First-principles data

We ran r2SCAN+rVV10 on bis(2,4-dimethylpentadienyl)ruthenium adsorbed on a full inhibitor layer of acetic acid (bound by AcOH + OH* → C2H3O2* + H2O; 3.4 per nm²), less one molecule per cell, on amorphous SiO2 with 4.1 OH per nm² (1.45 nm² cell) (remark: not checked against measurements; one patch of a glass that a learned potential made; the slab has a lower form) and found that its molecular ΔE$_{ads}$ (negative for binding) is -0.77 eV.
When butanal adsorbed on clean Ru(0001) surface (1.01 nm² of surface per supercell) is calculated with r2SCAN+rVV10, the molecular ΔE$_{ads}$ (negative for binding) is -1.67 eV.
We ran optB88-vdW//r2SCAN+rVV10 on butanethiol adsorbed on clean W(110) surface (1.13 nm² of surface per supercell) (remark: not checked against measurements) and found that its molecular ΔE$_{ads}$ (negative for binding) is -1.83 eV.
When H2O adsorbed on a full inhibitor layer of bis(dimethylamino)dimethylsilane (bound by SiMe2(NMe2)2 + H* → SiC4H12N* + C2H7N; 2.0 per nm²) on β-Si$_3$N$_4$(0001) with 6.0 OH/nm² and 6.0 NH/nm² (1.50 nm² of surface per supercell) is calculated with rev-vdW-DF2//r2SCAN+rVV10 (remark: r2SCAN+rVV10 missed its lab check on layers' densities and losses; the slab has a lower form), the molecular ΔE$_{ads}$ (negative for binding) is -0.37 eV.